Calculated properties

twin boundary on (21-33) in hcp Ru by RPBE (remark: not checked against measurements) → work of separation 4.04 J/m²
MoOBr3 on Si-terminated tetragonal MoSi2(112) by r2SCAN+rVV10//rev-vdW-DF2 (remark: the same calculation in rev-vdW-DF2 missed its lab check on binding energies; some starts fell apart, so it may be short-lived) → harmonic free energy of adsorption at 10 Pa (200 °C) -2.48 eV, harmonic free energy of adsorption at 10 Pa (300 °C) -2.17 eV, harmonic free energy of adsorption at 10 Pa (400 °C) -1.86 eV
an isolated pair of neutral N and Na atoms, lowest electronic state found, the interaction energy over the bare nuclei's repulsion by scalar-relativistic r2SCAN (remark: not checked against measurements) → screening function (1.3 Å apart) 0.00811, screening function (1.4 Å apart) 0.00579, screening function (1.5 Å apart) 0.00342, screening function (1.6 Å apart) 0.00168, screening function (1.8 Å apart) -0.000366, screening function (2 Å apart) -0.00158
gas-phase reaction Al(C2H5)2(MeCp) → AlH(C2H5)(MeCp) + C2H4 by r2SCAN-D4//PBE0-D3(BJ) (remark: the same calculation in ωB97M-V missed its lab check) → reaction enthalpy at 298 K 118.4 kJ/mol
COH(ads) → CO(ads) + H(ads) on Si-terminated NiSi2(111) by RPBE//rev-vdW-DF2 (remark: not checked against measurements) → reaction energy (each species adsorbed separately) -0.81 eV
α-cristobalite SiO2(101) with 4.9 single silanols per nm², reaction O-H* + Cu(dmap)2 → O-Cu(dmap)* + Hdmap (first ligand exchange; dmap = 1-dimethylamino-2-propoxo), 1.63 nm² cell by HSE06-D3(BJ)//r2SCAN+rVV10 (remark: r2SCAN+rVV10 missed its lab check on barriers) → activation barrier (from the adsorbed state) 0.10 eV, transition-state energy (relative to the separated reactants) -1.87 eV, reverse barrier (from the adsorbed products) 0.04 eV, overall barrier (largest rise from any state to a later one, desorption included) 1.48 eV
dimerized Si(100) (2×1) with a monolayer of H, one on each dimer atom, F atom (bonded to Si of the surface; one of 2 alike) of reacted SF6 (split into F4S (with no bond to the surface) and 2 × F (on Si)), coverage 0.85 per nm² by PBEsol ΔSCF on r2SCAN+rVV10 geometries (remark: its lab check passed, but had no case like this; other products may be lower) → core-level F 1s binding energy (from the vacuum level of the adsorbate-free surface, calibrated to one measured line) 690.65 eV
gaseous TeO2, name: tellurium dioxide by B2GP-PLYP-D3(BJ)//ωB97X-D3(BJ) → adiabatic electron affinity 2.11 eV